compound  space group  case  theory  remark  result
C-type scandium sesquioxide  -  Mo at an interstitial site  r2SCAN  the spin is unsure; a lower state may be missing  unpaired electrons (charge +6) 0.0; unpaired electrons (charge +5) 1; unpaired electrons (charge +4) 2; unpaired electrons (charge +3) 3; unpaired electrons (charge +1) 1; unpaired electrons (charge 0) 0.0
Ge4SeS3  P-1  Zr on Ge's site, an ordered alloy, on the 2i site with 2 S + 1 Se neighbours at a mean 2.48 Å  r2SCAN+rVV10  the spin is unsure  unpaired electrons (charge +2) 0.0; unpaired electrons (charge +1) 1; local moment on the Zr atom (charge +1, in its PAW sphere) 0.54 μB
rhombohedral barium metatitanate  -  Ru at an interstitial site  r2SCAN  the spin is unsure; a lower state may be missing  unpaired electrons (charge +6) 2; unpaired electrons (charge +5) 3; unpaired electrons (charge +4) 4; unpaired electrons (charge +3) 3; unpaired electrons (charge +2) 2; unpaired electrons (charge +1) 1
rutile GeO2  P42/mnm  Ir on Ge's site  r2SCAN  the spin is unsure  unpaired electrons (charge +2) 1; unpaired electrons (charge +1) 2; unpaired electrons (charge 0) 1; unpaired electrons (charge -1) 0.0; local moment on the Ir atom (charge +2, in its PAW sphere) 0.49 μB; local moment on the Ir atom (charge +1, in its PAW sphere) 1.09 μB
Ga3AlP4  #215  Ga-site Mo, ordered alloy  r2SCAN  the spin is unsure  unpaired electrons (charge +1) 2; unpaired electrons (charge 0) 1; unpaired electrons (charge -1) 0.0; local moment on the Mo atom (charge +1, in its PAW sphere) 1.59 μB; local moment on the Mo atom (charge 0, in its PAW sphere) 0.81 μB
wurtzite BeO  P63mc  interstitial Ag  r2SCAN  the spin is unsure; a lower state may be missing  unpaired electrons (charge +3) 0.0; unpaired electrons (charge +2) 1; unpaired electrons (charge +1) 0.0; local moment on the Ag atom (charge +2, in its PAW sphere) 0.43 μB
cubic boron monoarsenide  -  B-site K  r2SCAN  -  unpaired electrons (charge +1) 1; unpaired electrons (charge 0) 0.0; unpaired electrons (charge -1) 1; unpaired electrons (charge -2) 0.0; local moment on the K atom (charge -1, in its PAW sphere) 0.01 μB
Al4Sb3As  #215  Al-site Re, ordered alloy  r2SCAN+rVV10  the spin is unsure  unpaired electrons (charge +2) 2; unpaired electrons (charge 0) 0.0; unpaired electrons (charge -1) 1; local moment on the Re atom (charge +2, in its PAW sphere) 1.56 μB; local moment on the Re atom (charge -1, in its PAW sphere) 0.55 μB
yttrium aluminum garnet (Y3Al5O12)  -  Y-site Ir  r2SCAN  the spin is unsure  unpaired electrons (charge +3) 1; unpaired electrons (charge +2) 0.0; unpaired electrons (charge +1) 1; unpaired electrons (charge -1) 1; unpaired electrons (charge -2) 0.0; local moment on the Ir atom (charge +3, in its PAW sphere) 0.42 μB
cubic perovskite strontium titanium trioxide  -  Ti-site Rh  r2SCAN  the spin is unsure  unpaired electrons (charge +2) 3; unpaired electrons (charge +1) 2; unpaired electrons (charge 0) 1; unpaired electrons (charge -1) 0.0; local moment on the Rh atom (charge +2, in its PAW sphere) 1.42 μB; local moment on the Rh atom (charge +1, in its PAW sphere) 1.12 μB
InAlP2  #115  Mo at an interstitial site  r2SCAN  the spin is unsure; a lower state may be missing  unpaired electrons (charge +3) 3; unpaired electrons (charge +2) 2; unpaired electrons (charge +1) 1; unpaired electrons (charge 0) 0.0; local moment on the Mo atom (charge +3, in its PAW sphere) 2.23 μB; local moment on the Mo atom (charge +2, in its PAW sphere) 1.49 μB
Ge4Se3S  #2  Ge-site Au, ordered alloy, Wyckoff position 2i with 1 S and 2 Se neighbors at an average distance of 2.53 Å  r2SCAN+rVV10  -  unpaired electrons (charge 0) 1; unpaired electrons (charge -1) 0.0; unpaired electrons (charge -3) 0.0; local moment on the Au atom (charge 0, in its PAW sphere) 0.12 μB
zinc-blende ZnTe  -  Zn-site Sc  r2SCAN+rVV10  -  unpaired electrons (charge +1) 0.0; unpaired electrons (charge 0) 1; unpaired electrons (charge -1) 0.0
MgZnO2  Pmc21  Pd on Mg's site, an ordered alloy  r2SCAN  the spin is unsure  unpaired electrons (charge +2) 2; unpaired electrons (charge +1) 3; unpaired electrons (charge 0) 2; unpaired electrons (charge -1) 1; local moment on the Pd atom (charge +2, in its PAW sphere) 0.91 μB; local moment on the Pd atom (charge +1, in its PAW sphere) 1.57 μB
m-zirconium(IV) oxide  -  Mo at an interstitial site  r2SCAN  the spin is unsure; a lower state may be missing  unpaired electrons (charge -1) 1
ScAl7N8  #8  Sc-site Ca, ordered alloy  r2SCAN  -  unpaired electrons (charge 0) 1; unpaired electrons (charge -1) 0.0
Mg3CdTe4  #215  Ru at an interstitial site, ordered alloy  r2SCAN+rVV10  the spin is unsure; a lower state may be missing  unpaired electrons (charge +2) 0.0; unpaired electrons (charge +1) 3; unpaired electrons (charge 0) 2; unpaired electrons (charge -1) 1; local moment on the Ru atom (charge +1, in its PAW sphere) 2.27 μB; local moment on the Ru atom (charge 0, in its PAW sphere) 1.73 μB
zinc-blende ZnS  F-43m  La on Zn's site  r2SCAN  -  unpaired electrons (charge +1) 0.0; unpaired electrons (charge 0) 1
hexagonal lanthanum sesquioxide  #164  La-site Co  r2SCAN  -  unpaired electrons (charge -3) 1; local moment on the Co atom (charge +4, in its PAW sphere) 2.39 μB; local moment on the Co atom (charge +3, in its PAW sphere) 2.27 μB; local moment on the Co atom (charge +1, in its PAW sphere) 3.11 μB; local moment on the Co atom (charge 0, in its PAW sphere) 2.94 μB; local moment on the Co atom (charge -1, in its PAW sphere) 2.58 μB
MgZn3Se4  #215  Zn-site Sb, ordered alloy  r2SCAN  -  unpaired electrons (charge +2) 1; unpaired electrons (charge +1) 0.0; unpaired electrons (charge 0) 1; unpaired electrons (charge -1) 0.0; local moment on the Sb atom (charge +2, in its PAW sphere) 0.09 μB; local moment on the Sb atom (charge 0, in its PAW sphere) 0.30 μB
monoclinic hafnium(IV) oxide  #14  Hf-site Re  r2SCAN  the spin is unsure  unpaired electrons (charge -5) 0.0; local moment on the Re atom (charge -4, in its PAW sphere) 0.90 μB
greenockite (cadmium monosulfide)  -  Cd-site Pb  r2SCAN+rVV10  -  unpaired electrons (charge +2) 0.0; unpaired electrons (charge +1) 1; unpaired electrons (charge 0) 0.0; local moment on the Pb atom (charge +1, in its PAW sphere) 0.12 μB
cristobalite-like germanium(IV) selenide  #122  Ge-site Ba  r2SCAN+rVV10  -  unpaired electrons (charge +2) 0.0; unpaired electrons (charge +1) 1; unpaired electrons (charge 0) 0.0; unpaired electrons (charge -2) 0.0
GaAl7N8  #8  Al-site vanadium, alloy with ordered site occupancy, 4b crystallographic site with 4 adjacent nitrogen atoms, 1.89 Å away on average  r2SCAN  -  unpaired electrons (charge +2) 0.0; unpaired electrons (charge +1) 1; unpaired electrons (charge 0) 2; unpaired electrons (charge -1) 3; local moment on the V atom (charge +1, in its PAW sphere) 0.96 μB; local moment on the V atom (charge 0, in its PAW sphere) 1.80 μB